Calculated properties

With mBEEF, we obtain for a lead atom occupying a phosphorus lattice site (Pb_{P}) (site 1 of 2) in CaP [P-62m, #189] (1 in 18) (remark: doubtful: it includes the strain energy of another functional's geometry) a substitution energy of 2.7 eV.

Calculations on CoSrGe2O6(001) [C2/c, #15] (10.5 Å film) with HSE06 hybrid DFT yield a ⟨d_NN⟩ of 1.838 Å, a film thickness t from the outermost nuclear positions of 9.352 Å and a smallest interatomic separation of 1.716 Å.